DFT results

intermetallic NiCuAl₄ (P3m1), -3% biaxial strain parallel to (10-10), zero out-of-plane strain
functional: r2SCAN
remark: doubtful
strain energy per atom: 24.62 meV/atom

intermetallic SrMnIn₃ (Pm-3m), ε = +2% along [001], all other strain components zero
functional: r2SCAN
⟨dNN⟩: 2.799 Å
shortest bond length from Sr to its first coordination sphere: 3.642 Å
longest Sr–neighbour distance in the first coordination sphere: 3.679 Å